Calculated properties

compound, symmetry, theory, energy of mixing from CsRbBr2 and RbKBr2 in the P4/mmm structure [meV/atom]
Cs2Rb3KBr6, Cmmm, PBE+D3(BJ), 7.642